Formula & System & Theory & Remark & Result \\
\hline
clean TiN (100) facet & reaction [C6H6N]* + Ru(acac)2(CO)2 → [C6H6N]Ru(acac)2(CO)* + CO (Ru(acac)2(CO)2 = bis(acetylacetonato)dicarbonylruthenium) at a full inhibitor layer of aniline (bound by aniline → C6H6N* + ½ H2; 4.5 per nm²), 1.78 nm² supercell, gas pressure 10 Pa & transition-state theory on optB88-vdW//r²SCAN+rVV10 & not checked against measurements; from a constrained structure, not a true saddle; with estimated vibrations & log k (base 10, k in s⁻¹) for the surface reaction from the adsorbed state at 250 °C -47.1 \\
amorphous Al$_{2}$O$_{3}$ with 7.2×10¹⁴ OH/cm² & H2 adsorbed on a full inhibitor layer of (dimethylamino)dimethyl(octyl)silane (bound by SiMe2(nOct)(NMe2) + H* → SiC10H23* + C2H7N; 2.7 per nm²), 1.11 nm² supercell, gas pressure 10 Pa & transition-state theory on optB88-vdW//r²SCAN+rVV10 & r2SCAN+rVV10 missed its lab check on layers' densities and losses; includes a surface proton's move; one patch of a glass that a learned potential made; the slab has a lower form & log10(equilibrium coverage) of the molecularly adsorbed species at 250 °C, as a fraction of sites and with reactions neglected -8.2 \\
methylated a-SiO$_{2}$ (SiOCH model) with 2.8 Si-CH$_{3}$ and 1.4 OH per nm² & reaction C10H23Si* + H2 → C10H24Si + H* at a full inhibitor layer of (dimethylamino)dimethyl(octyl)silane (bound by SiMe2(nOct)(NMe2) + H* → SiC10H23* + C2H7N; 0.7 per nm²), surface cell area 1.45 nm² & r²SCAN+rVV10 & this method missed its lab check on layers' densities and losses; crowded by its periodic images; one patch of a glass that a learned potential made; the slab may have a lower form & activation barrier from the adsorbed state 2.63 eV; E$_{TS}$ relative to the separated reactants 2.55 eV \\
pristine Ru(0001) & reaction TiCl4 → TiCl4* (between the inhibitors) at a full inhibitor layer of bis(dimethylamino)dimethylsilane (bound by SiMe2(NMe2)2 → SiC6H17N2* + ½ H2; 1.9 per nm²), 1.57 nm² supercell, gas pressure 10 Pa & transition-state theory on rev-vdW-DF2//r²SCAN+rVV10 & not checked against measurements; from a constrained structure, not a true saddle; other bonds change too; the inhibitors move aside, over an unknown barrier; the top may be a constrained point on the way into the layer; with estimated vibrations & common logarithm of the rate coefficient for the reverse process (per second) at 250 °C -1.6 \\